Q: What does r2SCAN give for boron hopping between interstitial positions in MoSi₂ (molybdenum disilicide) (I4/mmm, no. 139) (highest TS for [001] diffusion, B coordination: 6 Si + 2 Mo)?
A: The minimum B-Si distance is 1.97 Å, the minimum B-Mo distance is 2.02 Å, the B offset from the nearest ideal Si position is 1.68 Å and the B hop length is 1.92 Å.